Simulation summary

AlRuO3 (space group Pm-3m); MACE-MPA-0 (machine-learned potential); atomic volume: 11.9 Å3/atom
TaPt7 (space group I4/mmm); EAM (force field); atomic volume: 15.4 Å3/atom
Cd5Mg2Te7 (space group R3m), -0.8% uniaxial strain along [0001]; PET-OMat-S (machine-learned potential); atomic volume: 35.7 Å3/atom
AgCoRhF6 (space group P312); r2SCANh; magnetization M: 0.33 μ_B/atom
Mg2GeO4 (space group I-42d); LDA; calculated Eg^dir: 3.263 eV [observed: Mg2GeO4 (spinel, Fd-3m): optical gap 5.1 eV (film, spectroscopic ellipsometry)]
Sn2HgC3N6 (space group C2/m); WC; CBM effective mass: 0.54 mₑ
CoPd5 (space group P-6m2), -0.8% biaxial strain in the (0001) plane; PBEsol; magnetization M: 0.60 μ_B/atom
TaSiGe (space group P3112), -2.4% uniaxial strain along [0001]; HSE03; atomic volume: 15.0 Å3/atom
WMn2Ge (space group P4/mmm); r²SCAN; atomic volume: 12.6 Å3/atom
Fe2Pt3Mn2 (space group C2/m); HSE06 (remark: not the ground state); calculated band gap Eg: 0.00 eV
Ti3Ag2 (space group I4/mmm); PBEsol+SOC; density of states within about 0.2 eV of the Fermi energy: 1.093 states/eV per atom
CoRu2Sb (space group Fm-3m); HSE06; atomic volume: 14.4 Å3/atom
KNaPuCl6 (space group Cm), +2% biaxial strain in the (001) plane; MACE-MPA-0 (machine-learned potential); elastic strain energy: 0.866 meV per atom; mean in-plane stress σ∥ (positive = tensile): 0.203 GPa
PbFCl-type LaSF, +1% biaxial strain in the (001) plane; PBEsol; lattice strain Δd/d0 of the (001) planes: -1.048 %
LiSeAsS (space group Cm), +1% biaxial strain in the (100) plane, other dimensions held; PBEsol; CBM effective mass: 0.10 mₑ
YFeNi4 (space group F-43m); r²SCAN; density of states within about 0.2 eV of the Fermi energy: 0.886 states/eV per atom; spin polarization near the Fermi level: -76.00 %; highest spin magnetic moment among all atomic sites: 3.307 μB
V2MoS4Se2 (space group P3m1); r2SCAN+rVV10; E_form: -0.98 eV per atom
C6H18F2N2Pd (space group C2/m); rVV10 (remark: doubtful); CBM effective mass: 1.98 mₑ
Ag2Li2TiS4 (space group Aem2); PBEsol; atomic volume: 20.5 Å3/atom
C5H5NO3S (space group P21/c), at 6 GPa; vdW-DF-C09 (remark: doubtful); harmonic mean of the directional hole effective masses: 5.774 mₑ
EuAu (space group Cmcm), -1.6% biaxial strain in the (001) plane; r²SCAN; magnetization M: 3.65 μ_B/atom
HgSb2SeSCl2 (space group Cm), -2% biaxial strain in the (100) plane; rSCAN; calculated band gap Eg: 1.26 eV
RuIn3 (space group P42/mnm), +1.5% biaxial strain in the (110) plane; r²SCAN; atomic volume: 23.0 Å3/atom
C18H4Cl4As4S4 (space group P-1), +1.5% uniaxial strain along [001]; r2SCAN+D3(BJ); lattice constant a: 7.145 Å; b: 8.425 Å; c lattice constant: 10.05 Å; ρ_calc: 2.413 g/cm^3; mean nearest-neighbour distance: 1.456 Å; shortest bond length from C to its first coordination sphere: 1.082 Å
ordered In0.2Al0.8As0.8Sb0.2 (space group R3m), +0.5% biaxial strain in the (0001) plane; GFN1-xTB (tight binding); atomic volume: 23.3 Å3/atom
CdHfF6 (space group P-3); HSE06; calculated band gap Eg: 5.92 eV
TaCr2AlC2 (space group P63/mmc); r2SCAN+rVV10; magnetization M: 0.64 μ_B/atom
Cr2Rh2C (space group R-3m); LAK; density of states within about 0.2 eV of the Fermi energy: 0.839 states/eV per atom
Ru2AgCu4 (space group R3m), +2.25% biaxial strain in the (0001) plane, other dimensions held; r²SCAN; density of states within about 0.2 eV of the Fermi energy: 0.842 states/eV per atom; elastic strain energy: 18.04 meV per atom; mean in-plane stress σ∥ (positive = tensile): 9.405 GPa
MgPd4O8 (space group R-3m), +2.4% shear strain between [11-20] and [1-100]; PET-OMat-S (machine-learned potential); elastic strain energy: 6.895 meV per atom; shear stress σs: -2.006 GPa
YNiIn (space group P63/mmc); PBEsol; atomic volume: 19.9 Å3/atom
Mg3Y2Co2 (space group Cmmm), +2.4% shear strain between [100] and [010]; BEEF-vdW; density of states within about 0.2 eV of the Fermi energy: 0.756 states/eV per atom; elastic strain energy: 1.274 meV per atom; shear stress σs: 0.779 GPa